First-principles data

* Heusler MnNi2Sn [Fm-3m], uniaxial [110] strain of +1%: GGA-PBEsol electronic DOS in a window of about ±0.2 eV centered on the Fermi energy 0.656 states/eV per atom, Fermi-surface average of vF 4.354 10⁵ m/s, near-EF spin polarization -27.82 %, largest local magnetic moment (spin contribution) 3.468 μB, elastic strain energy 0.230 meV/atom, axial stress under uniaxial loading (tensile positive) 0.837 GPa
* C1 Ge1 Si2 [R3m], (0001) biaxial strain, ε = +0.5%: LDA electronic DOS in a window of about ±0.2 eV centered on the Fermi energy 0.188 states/eV per atom
* Nb1 Si2 Ti1 [Cmmm]: r²SCAN (remark: doubtful) electronic DOS in a window of about ±0.2 eV centered on the Fermi energy 0.457 states/eV per atom
* Co1 Fe1 [R-3m]: WC electronic DOS in a window of about ±0.2 eV centered on the Fermi energy 1.456 states/eV per atom, Fermi-surface average of vF 2.634 10⁵ m/s, near-EF spin polarization -7.07 %, largest local magnetic moment (spin contribution) 2.198 μB; vs experimental value: Fe0.5Co0.5 (B2, Pm-3m): ordered moment 3 μB (for Fe, ordered alloy, approximate value, polarised neutron diffraction)
* Re1 S3 Se1 V1 [P3m1]: LDA electronic DOS in a window of about ±0.2 eV centered on the Fermi energy 0.956 states/eV per atom, largest local magnetic moment (spin contribution) 0.052 μB
* rocksalt scandium monoarsenide [Fm-3m]: r²SCAN electronic DOS in a window of about ±0.2 eV centered on the Fermi energy 0.108 states/eV per atom, Voigt–Reuss–Hill shear modulus 60.25 GPa, polycrystalline Young's modulus (Hill) 148.2 GPa, elastic tensor component C11 204.0 GPa, elastic tensor component C12 35.28 GPa, elastic tensor component C44 47.98 GPa
* ordered W0.5Mo0.5Te2, freestanding sheet, biaxially strained in plane by -1%: GGA-PBEsol electronic DOS in a window of about ±0.2 eV centered on the Fermi energy 0.205 states/eV per atom, elastic strain energy 3.120 meV/atom, average in-plane stress (tensile positive) -1.356 N/m
* WMo [Imma], +2.4% uniaxial strain along [010]: WC electronic DOS in a window of about ±0.2 eV centered on the Fermi energy 0.542 states/eV per atom
* Ga1 Sn2 V1 [R3m], in the GaVGe2 lattice: rev-vdW-DF2 electronic DOS in a window of about ±0.2 eV centered on the Fermi energy 0.726 states/eV per atom, Fermi-surface average of vF 4.296 10⁵ m/s
* Heusler TiCo2Sn [Fm-3m]: LDA (remark: doubtful) electronic DOS in a window of about ±0.2 eV centered on the Fermi energy 0.747 states/eV per atom
* Pd1 Sc1 Sn1 [F-43m], in the ThPdSn lattice: r²SCAN electronic DOS in a window of about ±0.2 eV centered on the Fermi energy 0.968 states/eV per atom, Fermi-surface average of vF 3.405 10⁵ m/s
* Pt3 Sn2 Zn3 [Pmm2]: GGA-PBEsol electronic DOS in a window of about ±0.2 eV centered on the Fermi energy 0.362 states/eV per atom
* Cu2 La1 [P6/mmm], (11-20) biaxial strain, ε = -1.5%: GGA-PBEsol electronic DOS in a window of about ±0.2 eV centered on the Fermi energy 0.613 states/eV per atom, Fermi-surface average of vF 5.315 10⁵ m/s, elastic strain energy 2.775 meV/atom, mean in-plane stress σ∥ (positive = tensile) -1.432 GPa
* Nb2WCN2 [P3m1], +1.6% uniaxial strain along [0001]: revTPSS electronic DOS in a window of about ±0.2 eV centered on the Fermi energy 0.146 states/eV per atom
* Ag1 Pr1 Sc1 Zn1 [P4mm]: WC electronic DOS in a window of about ±0.2 eV centered on the Fermi energy 3.052 states/eV per atom, near-EF spin polarization 74.88 %, largest local magnetic moment (spin contribution) 2.252 μB
* RhNi2AgAl4 [P4/mmm]: GGA-PBE electronic DOS in a window of about ±0.2 eV centered on the Fermi energy 0.430 states/eV per atom
* As1 Cd3 P1 [Cmme]: GGA-PBE electronic DOS in a window of about ±0.2 eV centered on the Fermi energy 0.201 states/eV per atom
* rocksalt vanadium(IV) carbide [Fm-3m], (001) biaxial strain, ε = +1%: rev-vdW-DF2 electronic DOS in a window of about ±0.2 eV centered on the Fermi energy 0.576 states/eV per atom, Fermi-surface average of vF 4.597 10⁵ m/s, elastic strain energy 4.054 meV/atom, mean in-plane stress σ∥ (positive = tensile) 7.082 GPa
* Hf1 S4 Sn1 [Cmmm], (001) biaxial strain, ε = -1%: GGA-PBE (remark: doubtful) electronic DOS in a window of about ±0.2 eV centered on the Fermi energy 0.082 states/eV per atom
* Co1 Ge2 Pd1 [P21]: GGA-PBE electronic DOS in a window of about ±0.2 eV centered on the Fermi energy 0.507 states/eV per atom
* Se (elemental selenium) [Pmma]: PBE+D3(BJ) (remark: doubtful: it relaxed to a cell whose proportions differ from the given one's by over 8%) electronic DOS in a window of about ±0.2 eV centered on the Fermi energy 0.462 states/eV per atom, Fermi-surface average of vF 12.83 10⁵ m/s
* S5 Ta1 V1 [I4mm], in the TaNbS5 lattice: revPBE electronic DOS in a window of about ±0.2 eV centered on the Fermi energy 0.648 states/eV per atom
* NiAl3 [R-3m], -0.75% biaxial strain in the (0001) plane: GGA-PBEsol electronic DOS in a window of about ±0.2 eV centered on the Fermi energy 0.311 states/eV per atom, Fermi-surface average of vF 7.190 10⁵ m/s, elastic strain energy 0.941 meV/atom, mean in-plane stress σ∥ (positive = tensile) -1.432 GPa
* V2O5 (divanadium pentoxide) [I4/mmm], in the Ta2O5 lattice: RPBE electronic DOS in a window of about ±0.2 eV centered on the Fermi energy 0.405 states/eV per atom